Relaxed structures from a DFT study of interstitial O near the interface of monoclinic HfO2(001) on amorphous SiO2

They can include metastable forms and reference structures, such as a clean host or a free molecule. Learned potentials proposed many of the starting structures, and made any amorphous part.

A periodic cell (Hf50O179Si39, charge +1, net moment 1 μB), relaxed in r2SCAN:
268
Lattice="11.4649 0 0 0.1224 11.5557 0 0 0 26.6217" pbc="T T T"
O 10.5 1.824 0.085
O 2.88 8.627 0.07
O 7.916 8.848 0.109
O 3.434 11.334 0.078
O 1.14 6.766 0.2
O 6.172 4.15 0.343
O 2.813 2.321 0.488
O 0.588 9.332 0.508
O 9.601 5.324 0.577
O 7.459 0.186 0.689
O 5.394 7.026 0.725
Hf 5.673 11.378 0.72
Hf 3.489 6.751 0.943
Hf 9.98 9.028 0.979
Hf 0.792 2.242 1.172
Hf 7.765 4.472 1.286
Hf 9.135 0.778 1.402
Hf 4.736 3.178 1.385
Hf 0.118 5.599 1.545
Hf 2.404 10.102 1.53
Hf 6.797 7.953 1.645
O 1.198 0.332 1.764
O 8.309 2.659 1.821
O 3.641 4.888 1.786
O 5.845 9.687 1.899
O 10.633 7.37 2.012
O 5.482 1.446 2.392
O 10.14 10.687 2.405
O 0.911 3.792 2.483
O 7.731 6.165 2.481
O 3.272 8.359 2.564
O 10.828 1.759 2.719
O 8.597 8.668 2.715
O 1.686 6.277 2.795
O 3.874 10.968 2.757
O 6.302 4.008 2.852
O 3.527 2.833 3.228
O 10.327 5.12 3.228
O 8.168 0.554 3.314
O 1.254 9.746 3.278
O 5.868 7.558 3.488
Hf 0.208 0.006 3.641
Hf 7.142 2.272 3.697
Hf 2.618 4.61 3.676
Hf 9.485 6.971 3.7
Hf 4.829 9.329 3.737
Hf 3.972 1.043 4.025
Hf 10.853 3.354 4.126
Hf 1.765 7.932 4.119
Hf 8.662 10.287 4.093
Hf 6.31 5.679 4.175
O 1.937 0.772 4.41
O 8.855 3.044 4.503
O 4.313 5.37 4.488
O 6.645 10.025 4.457
O 11.222 7.559 4.565
O 5.861 1.294 5.051
O 1.298 3.617 5.075
O 8.214 5.919 5.124
O 10.548 10.536 5.051
O 3.639 8.229 5.162
O 11.139 1.458 5.325
O 6.597 3.761 5.401
O 2.048 6.062 5.409
O 8.937 8.375 5.37
O 4.356 10.701 5.353
O 3.59 2.03 5.915
O 8.275 11.271 5.944
O 10.495 4.372 5.961
O 1.365 8.944 5.956
O 5.948 6.577 6.064
Hf 1.585 1.724 6.267
Hf 8.477 4.049 6.341
Hf 10.842 8.612 6.335
Hf 6.273 10.946 6.291
Hf 3.918 6.342 6.363
Hf 9.899 0.408 6.696
Hf 5.319 2.731 6.711
Hf 3.109 9.641 6.746
Hf 0.761 5.05 6.768
Hf 7.696 7.333 6.782
O 2.117 11.421 7.041
O 8.962 2.227 7.128
O 4.354 4.515 7.141
O 6.691 9.1 7.098
O 11.307 6.842 7.237
O 6.209 1.033 7.667
O 1.647 3.346 7.701
O 10.882 10.268 7.657
O 8.567 5.644 7.78
O 3.992 7.935 7.777
O 0.091 1.29 7.941
O 4.773 10.508 7.941
O 7.009 3.619 8.004
O 2.434 5.905 8.042
O 9.344 8.191 8.021
O 8.837 0.086 8.523
O 4.284 2.419 8.554
O 11.154 4.7 8.643
O 2.032 9.295 8.594
O 6.659 7.026 8.706
Hf 7.908 1.867 8.9
Hf 5.661 8.793 8.937
Hf 1.073 11.112 8.868
Hf 3.318 4.18 8.952
Hf 10.223 6.51 9.062
Hf 4.704 0.584 9.283
Hf 9.375 9.829 9.338
Hf 0.149 2.876 9.359
Hf 7.095 5.191 9.432
Hf 2.475 7.496 9.428
O 2.701 0.252 9.65
O 7.385 9.562 9.698
O 9.631 2.437 9.881
O 5.07 4.892 9.868
O 0.503 7.117 9.935
O 11.266 10.096 10.229
O 6.587 0.837 10.26
O 2.033 3.121 10.289
O 8.957 5.381 10.416
O 4.389 7.723 10.425
O 0.452 0.97 10.529
O 7.323 3.291 10.541
O 5.144 10.214 10.52
O 2.779 5.575 10.643
O 9.628 7.943 10.706
O 4.315 1.577 11.097
O 8.967 10.969 11.121
O 2.088 8.771 11.19
O 11.272 3.8 11.298
Hf 2.31 1.159 11.516
O 6.694 6.09 11.543
Hf 9.214 3.635 11.601
Hf 4.7 5.906 11.638
Hf 7.071 10.482 11.58
Hf 11.467 8.35 11.691
Hf 10.605 0.034 11.841
Hf 6.127 2.2 11.796
Hf 1.604 4.488 11.983
Hf 3.954 9.441 11.953
O 7.467 8.754 12.34
O 2.989 11.054 12.298
Hf 8.374 7.039 12.369
O 4.961 3.833 12.509
O 1.53 7.24 12.599
O 10.933 9.9 12.745
O 9.631 1.67 12.821
O 7.204 0.684 12.882
O 2.524 2.838 12.861
O 0.711 0.666 13.134
O 7.603 3.093 13.052
O 9.418 4.94 13.095
O 10.454 7.147 13.139
O 4.105 7.712 13.084
O 5.461 10.501 13.093
O 3.214 5.449 13.226
O 4.762 1.554 13.637
Si 3.984 3.036 13.567
O 0.59 5.084 13.553
Si 2.765 6.952 13.649
Si 8.235 1.725 13.667
Si 10.609 5.678 13.92
Si 5.043 0.016 14.28
O 8.093 6.938 14.348
O 1.583 9.845 14.286
Si 0.839 11.32 14.476
O 3.835 3.521 15.05
O 2.309 7.432 15.123
O 3.939 10.97 15.097
O 10.801 11.085 15.085
O 8.188 1.694 15.286
O 6.158 0.225 15.408
O 10.483 5.415 15.512
O 8.94 9.163 15.499
Si 1.578 8.826 15.564
O 1.567 0.466 15.686
Si 8.249 7.696 15.753
O 11.485 8.665 15.938
Si 10.324 9.817 15.998
Si 6.877 1.394 16.253
Si 2.906 11.141 16.321
O 5.965 2.741 16.393
O 6.796 7.838 16.421
Si 4.583 3.604 16.476
O 4.768 5.187 16.714
O 2.389 9.641 16.721
O 9.108 6.955 16.939
Si 10.32 5.897 17.06
O 3.527 3.011 17.529
O 0.235 6.591 17.538
O 10.176 10.346 17.498
O 3.447 0.362 17.556
O 7.183 0.813 17.725
O 4.604 7.726 17.661
Si 6.12 8.322 17.793
Si 4.246 6.157 17.913
O 6.371 9.907 17.851
O 10.048 4.756 18.221
O 2.675 5.998 18.153
Si 3.088 1.721 18.383
O 1.511 1.719 18.692
Si 7.028 11.096 18.731
Si 1.253 6.404 18.775
Si 10.056 10.62 19.075
O 5.073 5.625 19.194
O 6.684 7.705 19.199
O 10.742 0.412 19.428
O 8.464 10.733 19.405
O 1.377 7.775 19.599
O 3.989 1.758 19.703
Si 10.736 4.439 19.697
O 0.682 5.235 19.731
Si 0.384 1.507 19.844
O 10.765 9.415 19.898
O 5.902 11.356 19.858
O 11.027 2.882 19.966
Si 6.175 6.427 20.054
O 7.423 5.481 20.381
Si 0.751 8.96 20.475
O 1.827 10.183 20.451
Si 4.825 0.799 20.692
O 9.837 4.92 20.959
O 1.173 1.052 21.207
O 5.901 1.705 21.473
O 5.421 6.789 21.455
O 3.672 0.043 21.585
Si 8.373 5.03 21.609
Si 2.186 11.289 21.597
O 5.304 4.155 22.035
O 0.569 8.501 22.023
O 7.829 3.579 22.16
Si 6.339 2.954 22.378
Si 5.047 5.67 22.56
O 8.302 6.176 22.784
O 1.677 10.65 23.025
O 3.567 5.728 23.148
Si 0.731 9.345 23.39
O 6.198 2.336 23.886
O 5.97 5.887 23.867
O 10.738 9.762 23.938
O 1.203 5.07 23.965
Si 7.357 6.645 24.035
O 7.099 8.221 24.229
O 10.161 0.659 24.307
O 2.13 3.931 24.302
O 11.12 2.975 24.369
O 8.258 10.452 24.517
O 3.622 1.438 24.593
Si 3.38 4.981 24.582
O 1.333 8.428 24.58
O 10.394 5.44 24.739
Si 9.803 10.746 24.795
Si 4.969 2.341 24.915
O 4.47 3.861 24.998
Si 0.12 4.392 24.981
Si 11.088 1.608 25.175
Si 7.253 9.442 25.297
O 7.989 6.131 25.45
O 1.152 1.133 25.636
O 5.916 10.213 25.73
O 3.321 6.015 25.761
Si 9.558 6.247 25.834
Si 2.789 1.117 25.948
O 10.119 7.724 26.023
Si 1.369 8.238 26.174
O 5.309 1.768 26.406
O 9.975 10.759 26.417
O 0.488 4.139 26.57

A periodic cell (Hf50O179Si39, charge +2), relaxed in r2SCAN:
268
Lattice="11.4649 0 0 0.1224 11.5557 0 0 0 26.6217" pbc="T T T"
O 10.503 1.821 0.082
O 2.887 8.62 0.075
O 7.922 8.844 0.108
O 3.435 11.325 0.083
O 1.146 6.763 0.202
O 6.169 4.14 0.339
O 2.82 2.31 0.492
O 0.596 9.327 0.511
O 9.613 5.318 0.582
O 7.464 0.177 0.693
O 5.4 7.011 0.733
Hf 5.68 11.368 0.704
Hf 3.494 6.742 0.938
Hf 9.986 9.024 0.972
Hf 0.797 2.238 1.164
Hf 7.766 4.469 1.272
Hf 9.142 0.773 1.394
Hf 4.735 3.169 1.377
Hf 0.124 5.594 1.539
Hf 2.408 10.095 1.53
Hf 6.802 7.952 1.637
O 1.2 0.324 1.768
O 8.308 2.655 1.817
O 3.637 4.878 1.788
O 5.84 9.68 1.897
O 10.64 7.367 2.015
O 5.485 1.443 2.394
O 10.147 10.683 2.41
O 0.916 3.787 2.483
O 7.738 6.161 2.477
O 3.275 8.353 2.572
O 10.831 1.756 2.716
O 8.601 8.666 2.713
O 6.307 4.008 2.846
O 1.688 6.276 2.802
O 3.872 10.963 2.768
O 3.533 2.826 3.24
O 10.336 5.118 3.233
O 8.176 0.552 3.316
O 1.262 9.74 3.296
O 5.88 7.557 3.493
Hf 0.211 -0.001 3.634
Hf 7.142 2.265 3.68
Hf 2.621 4.603 3.668
Hf 9.49 6.967 3.689
Hf 4.831 9.321 3.733
Hf 3.975 1.035 4.022
Hf 10.857 3.347 4.114
Hf 1.768 7.923 4.121
Hf 8.668 10.283 4.085
Hf 6.316 5.676 4.16
O 1.94 0.769 4.415
O 8.856 3.044 4.498
O 4.317 5.375 4.482
O 6.648 10.03 4.453
O 11.225 7.56 4.572
O 5.863 1.286 5.052
O 1.299 3.603 5.081
O 8.215 5.914 5.121
O 10.555 10.523 5.06
O 3.642 8.219 5.17
O 11.138 1.45 5.32
O 6.594 3.754 5.394
O 2.049 6.048 5.412
O 8.934 8.369 5.369
O 4.353 10.684 5.364
O 3.594 2.002 5.94
O 8.28 11.264 5.946
O 10.496 4.367 5.963
O 1.377 8.907 6.004
O 5.953 6.564 6.069
Hf 1.586 1.709 6.259
Hf 8.478 4.049 6.321
Hf 3.927 6.339 6.345
Hf 10.842 8.608 6.33
Hf 6.277 10.947 6.278
Hf 9.904 0.408 6.684
Hf 5.326 2.727 6.701
Hf 0.76 5.038 6.752
Hf 7.698 7.334 6.768
Hf 3.122 9.631 6.755
O 2.09 11.384 7.036
O 8.966 2.23 7.124
O 4.337 4.503 7.13
O 6.682 9.094 7.095
O 11.305 6.83 7.241
O 6.215 1.031 7.668
O 1.653 3.343 7.705
O 10.89 10.267 7.669
O 8.568 5.649 7.776
O 3.993 7.92 7.788
O 0.092 1.291 7.938
O 4.773 10.509 7.944
O 7.011 3.626 7.993
O 2.429 5.906 8.042
O 9.349 8.193 8.018
O 8.844 0.099 8.516
O 4.33 2.437 8.581
O 11.167 4.699 8.658
O 6.661 7.033 8.718
O 2.089 9.302 8.726
Hf 7.91 1.875 8.885
Hf 3.313 4.157 8.932
Hf 5.667 8.797 8.926
Hf 1.079 11.104 8.867
Hf 10.224 6.502 9.043
Hf 4.713 0.582 9.272
Hf 0.147 2.861 9.35
Hf 9.379 9.847 9.309
Hf 7.101 5.19 9.409
Hf 2.468 7.439 9.409
O 2.698 0.336 9.586
O 7.395 9.59 9.674
O 9.628 2.436 9.889
O 5.056 4.917 9.854
O 0.483 7.163 9.957
O 11.27 10.078 10.248
O 6.597 0.849 10.263
O 2.041 3.088 10.288
O 8.956 5.376 10.398
O 0.45 0.958 10.524
O 7.313 3.304 10.534
O 4.353 7.75 10.461
O 5.17 10.223 10.512
O 2.744 5.562 10.641
O 9.565 7.953 10.711
O 4.323 1.52 11.132
O 8.98 10.987 11.103
O 11.276 3.761 11.316
Hf 2.316 1.131 11.494
O 2.075 8.475 11.532
Hf 7.094 10.518 11.549
Hf 9.209 3.652 11.594
Hf 4.699 5.886 11.618
O 6.681 6.079 11.552
Hf 11.315 8.392 11.688
Hf 6.131 2.21 11.792
Hf 10.599 0.078 11.851
Hf 1.606 4.432 11.966
Hf 4.074 9.435 11.999
O 2.871 10.893 12.088
O 7.384 8.762 12.318
Hf 8.312 7.056 12.39
O 4.934 3.833 12.493
O 1.63 7.441 12.493
O 9.635 1.686 12.842
O 10.874 9.938 12.762
O 7.209 0.701 12.885
O 2.521 2.809 12.876
O 7.608 3.112 13.046
O 0.737 0.658 13.133
O 9.442 4.978 13.071
O 5.452 10.547 13.091
O 3.18 5.474 13.193
O 10.413 7.222 13.165
O 4.154 7.712 13.151
O 0.625 5.282 13.441
Si 3.981 3.033 13.575
O 4.773 1.568 13.658
Si 8.233 1.745 13.68
Si 2.816 6.965 13.678
Si 10.617 5.734 13.899
Si 5.054 0.042 14.308
O 1.554 9.85 14.283
O 8.05 6.948 14.351
Si 0.822 11.328 14.489
O 3.842 3.567 15.04
O 2.233 7.424 15.094
O 3.914 10.994 15.063
O 10.781 11.106 15.089
O 8.175 1.714 15.294
O 6.164 0.22 15.432
O 10.533 5.426 15.481
O 8.926 9.167 15.49
Si 1.547 8.84 15.568
O 1.552 0.462 15.701
Si 8.238 7.701 15.762
O 11.463 8.693 15.958
Si 10.295 9.841 16.009
Si 6.875 1.404 16.277
Si 2.904 11.143 16.32
O 5.948 2.74 16.394
O 6.797 7.839 16.443
Si 4.574 3.616 16.483
O 4.769 5.194 16.732
O 2.405 9.631 16.701
O 9.121 6.94 16.907
Si 10.344 5.895 17.04
O 3.462 0.361 17.542
O 3.504 3.006 17.509
O 0.25 6.6 17.52
O 10.134 10.369 17.503
O 7.183 0.824 17.744
O 4.603 7.736 17.669
Si 6.118 8.333 17.813
Si 4.248 6.168 17.932
O 6.374 9.918 17.851
O 10.066 4.754 18.194
O 2.677 6.005 18.152
Si 3.085 1.716 18.378
O 1.51 1.688 18.683
Si 7.021 11.102 18.748
Si 1.255 6.417 18.773
Si 10.042 10.629 19.089
O 5.071 5.639 19.213
O 6.681 7.721 19.218
O 10.73 0.417 19.436
O 8.452 10.738 19.428
O 1.377 7.792 19.587
O 3.991 1.764 19.692
Si 10.74 4.443 19.683
O 0.678 5.251 19.725
Si 0.382 1.505 19.844
O 11.04 2.889 19.945
O 10.761 9.416 19.89
O 5.885 11.354 19.861
Si 6.178 6.438 20.073
O 7.426 5.488 20.384
Si 0.747 8.969 20.473
O 1.818 10.196 20.45
Si 4.816 0.805 20.694
O 9.835 4.918 20.941
O 1.165 1.061 21.211
O 5.898 1.708 21.468
O 5.431 6.797 21.476
O 3.662 0.057 21.587
Si 8.378 5.024 21.606
Si 2.178 11.298 21.6
O 5.31 4.158 22.036
O 0.569 8.503 22.02
O 7.834 3.571 22.151
Si 6.343 2.953 22.374
Si 5.053 5.668 22.57
O 8.311 6.16 22.791
O 1.672 10.653 23.028
O 3.572 5.724 23.154
Si 0.734 9.343 23.39
O 6.201 2.333 23.882
O 5.976 5.874 23.881
O 10.741 9.753 23.945
O 1.208 5.069 23.96
Si 7.365 6.629 24.04
O 7.113 8.207 24.23
O 10.166 0.653 24.305
O 2.13 3.924 24.301
O 11.126 2.97 24.366
O 8.262 10.449 24.518
O 3.626 1.424 24.593
Si 3.382 4.971 24.582
O 1.34 8.427 24.58
O 10.402 5.434 24.743
Si 9.807 10.741 24.794
Si 4.972 2.331 24.909
O 4.466 3.847 25.006
Si 0.13 4.386 24.977
Si 11.092 1.603 25.17
Si 7.261 9.431 25.29
O 7.995 6.119 25.462
O 1.155 1.13 25.643
O 5.921 10.2 25.725
O 3.323 6.002 25.765
Si 9.566 6.238 25.836
Si 2.793 1.107 25.947
O 10.125 7.716 26.027
Si 1.375 8.234 26.172
O 5.313 1.756 26.403
O 9.978 10.757 26.419
O 0.497 4.132 26.57

A periodic cell (Hf50O179Si39, net moment 2 μB), relaxed in r2SCAN:
268
Lattice="11.4649 0 0 0.1224 11.5557 0 0 0 26.6217" pbc="T T T"
O 10.493 1.83 0.107
O 0.535 4.076 0.057
O 2.883 8.638 0.094
O 7.941 8.839 0.124
O 3.45 11.313 0.096
O 1.173 6.727 0.205
O 6.146 4.158 0.306
O 2.778 2.289 0.517
O 9.651 5.291 0.545
O 0.591 9.306 0.515
O 7.453 0.249 0.628
Hf 5.678 11.401 0.698
O 5.462 7.009 0.761
Hf 3.552 6.777 0.955
Hf 9.998 9.014 0.983
Hf 0.78 2.229 1.228
Hf 7.756 4.49 1.244
Hf 9.124 0.785 1.408
Hf 4.725 3.188 1.393
Hf 0.138 5.58 1.59
Hf 2.409 10.093 1.556
Hf 6.827 7.984 1.688
O 1.192 0.309 1.78
O 8.309 2.686 1.811
O 3.611 4.895 1.756
O 5.859 9.725 1.897
O 10.636 7.352 2.009
O 5.476 1.443 2.37
O 10.133 10.687 2.404
O 0.917 3.769 2.549
O 7.752 6.161 2.47
O 3.294 8.351 2.572
O 10.816 1.745 2.747
O 8.619 8.666 2.732
O 6.298 4.019 2.829
O 1.682 6.271 2.827
O 3.862 10.965 2.782
O 3.549 2.852 3.24
O 10.337 5.115 3.244
O 8.146 0.557 3.292
O 1.251 9.733 3.279
O 5.893 7.577 3.506
Hf 0.217 0.001 3.661
Hf 7.147 2.293 3.694
Hf 2.624 4.617 3.706
Hf 9.5 6.968 3.72
Hf 4.84 9.348 3.756
Hf 3.978 1.051 4.037
Hf 1.778 7.93 4.137
Hf 8.672 10.3 4.105
Hf 10.864 3.351 4.163
Hf 6.324 5.685 4.182
O 1.941 0.785 4.414
O 8.859 3.038 4.511
O 4.326 5.389 4.482
O 6.659 10.029 4.463
O 11.233 7.555 4.572
O 5.871 1.312 5.042
O 1.316 3.633 5.108
O 8.228 5.925 5.125
O 10.554 10.548 5.053
O 3.654 8.245 5.167
O 11.155 1.466 5.346
O 6.605 3.778 5.394
O 2.068 6.075 5.425
O 8.955 8.383 5.383
O 4.377 10.722 5.356
O 3.601 2.04 5.915
O 1.369 8.968 5.93
O 8.285 11.294 5.937
O 10.504 4.376 5.972
O 5.963 6.585 6.065
Hf 1.597 1.732 6.295
Hf 6.285 10.956 6.306
Hf 8.485 4.051 6.358
Hf 3.933 6.351 6.388
Hf 10.857 8.614 6.353
Hf 9.911 0.412 6.718
Hf 5.324 2.744 6.726
Hf 0.78 5.058 6.797
Hf 7.708 7.341 6.799
Hf 3.113 9.648 6.753
O 2.143 11.44 7.047
O 8.974 2.231 7.138
O 4.37 4.527 7.147
O 6.72 9.117 7.108
O 11.322 6.851 7.244
O 6.217 1.042 7.666
O 1.66 3.346 7.72
O 10.887 10.271 7.652
O 8.583 5.647 7.78
O 4.011 7.95 7.776
O 4.787 10.514 7.942
O 0.106 1.285 7.959
O 7.022 3.622 8.005
O 9.357 8.188 8.044
O 2.451 5.912 8.053
O 8.833 0.076 8.531
O 2.013 9.293 8.518
O 4.286 2.426 8.553
O 11.162 4.702 8.636
O 6.674 7.029 8.696
Hf 7.918 1.868 8.914
Hf 1.094 11.108 8.887
Hf 3.328 4.203 8.988
Hf 5.673 8.801 8.953
Hf 10.238 6.509 9.082
Hf 4.711 0.591 9.296
Hf 0.168 2.888 9.383
Hf 7.107 5.2 9.448
Hf 9.388 9.826 9.367
Hf 2.501 7.549 9.466
O 2.713 0.245 9.677
O 7.399 9.53 9.734
O 9.643 2.434 9.877
O 5.101 4.886 9.872
O 0.536 7.096 9.932
O 11.268 10.119 10.214
O 6.599 0.831 10.262
O 2.032 3.167 10.314
O 8.972 5.374 10.414
O 4.437 7.726 10.404
O 7.338 3.286 10.547
O 5.143 10.224 10.523
O 0.466 0.984 10.555
O 2.836 5.594 10.652
O 9.695 7.911 10.741
O 4.325 1.609 11.085
O 2.118 8.835 11.121
O 8.976 10.947 11.148
O 11.261 3.859 11.274
Hf 2.32 1.201 11.54
O 6.721 6.106 11.535
Hf 9.222 3.617 11.604
Hf 4.715 5.911 11.646
Hf 7.067 10.45 11.614
Hf 0.122 8.243 11.724
Hf 6.138 2.185 11.806
Hf 10.76 11.527 11.843
Hf 3.862 9.458 11.914
Hf 1.561 4.583 12.05
Hf 8.422 7.02 12.388
O 7.532 8.749 12.382
O 3.035 11.136 12.367
O 5.013 3.844 12.502
O 1.472 6.872 12.585
O 11.011 9.827 12.724
O 9.648 1.647 12.806
O 7.218 0.658 12.89
O 2.544 2.88 12.859
O 4.016 7.707 13.02
O 7.615 3.063 13.063
O 9.36 4.928 13.103
O 5.468 10.494 13.099
O 0.707 0.656 13.154
O 10.494 7.063 13.184
O 3.294 5.386 13.291
O 4.783 1.581 13.622
Si 4.002 3.087 13.557
Si 2.723 6.88 13.608
Si 8.259 1.695 13.659
O 0.485 4.775 13.677
Si 10.593 5.575 13.955
Si 5.04 0.032 14.255
O 1.606 9.823 14.28
O 8.094 6.927 14.372
Si 0.846 11.294 14.477
O 3.886 3.505 15.069
O 2.299 7.402 15.086
O 3.938 11.009 15.099
O 10.798 11.043 15.062
O 8.214 1.664 15.283
O 6.147 0.234 15.403
O 8.95 9.142 15.543
O 10.395 5.378 15.553
Si 1.602 8.796 15.55
O 1.541 0.418 15.724
Si 8.243 7.679 15.772
O 11.513 8.649 15.951
Si 10.346 9.791 16.003
Si 6.899 1.379 16.243
Si 2.911 11.116 16.325
O 6.011 2.739 16.429
O 6.781 7.845 16.421
Si 4.619 3.584 16.493
O 2.431 9.598 16.706
O 4.794 5.164 16.771
O 9.072 6.942 16.991
Si 10.279 5.871 17.088
O 3.555 2.976 17.534
O 0.211 6.552 17.536
O 10.229 10.34 17.504
O 3.436 0.321 17.583
O 7.21 0.784 17.714
O 4.59 7.711 17.672
Si 6.104 8.311 17.794
Si 4.226 6.146 17.936
O 6.345 9.898 17.877
O 2.651 5.983 18.143
O 10.029 4.71 18.239
Si 3.101 1.694 18.388
O 1.524 1.716 18.706
Si 7.042 11.084 18.727
Si 1.228 6.384 18.772
Si 10.075 10.617 19.072
O 6.682 7.684 19.191
O 5.01 5.65 19.259
O 10.751 0.408 19.443
O 8.481 10.704 19.391
O 1.369 7.754 19.601
O 3.995 1.736 19.715
Si 10.732 4.413 19.703
O 0.673 5.217 19.743
Si 0.403 1.493 19.858
O 9.609 7.209 19.928
O 10.786 9.427 19.924
O 5.949 11.374 19.88
O 11.047 2.864 19.997
Si 6.17 6.424 20.066
O 7.401 5.433 20.344
Si 0.769 8.941 20.488
O 1.853 10.155 20.46
Si 4.839 0.789 20.706
O 9.818 4.861 20.973
O 1.195 1.023 21.216
O 5.873 1.708 21.525
O 5.487 6.817 21.494
O 3.695 0.012 21.59
Si 8.343 5.012 21.59
Si 2.212 11.262 21.605
O 5.238 4.186 21.992
O 0.581 8.486 22.038
O 7.77 3.589 22.181
Si 6.266 2.997 22.391
Si 5.042 5.691 22.572
O 8.3 6.181 22.733
O 1.716 10.62 23.034
O 3.545 5.82 23.104
Si 0.755 9.332 23.408
O 6.065 2.472 23.92
O 5.996 5.815 23.875
O 10.775 9.797 23.946
Si 7.385 6.591 24.025
O 10.129 0.687 24.331
O 7.103 8.154 24.28
O 11.243 2.972 24.419
O 1.7 4.687 24.362
O 8.279 10.398 24.503
O 3.532 1.42 24.593
Si 3.215 5.172 24.562
O 1.342 8.401 24.594
O 10.693 5.484 24.765
Si 9.809 10.75 24.803
Si 4.806 2.424 24.911
O 4.13 3.881 24.937
Si 0.328 4.35 25.069
Si 11.092 1.598 25.209
Si 7.27 9.408 25.31
O 8.13 6.013 25.352
O 1.126 1.051 25.672
O 3.453 6.22 25.711
O 5.939 10.196 25.729
Si 9.683 6.205 25.794
Si 2.759 1.082 25.982
O 10.136 7.716 26.009
Si 1.384 8.211 26.194
O 5.214 1.823 26.381
O 9.978 10.755 26.422
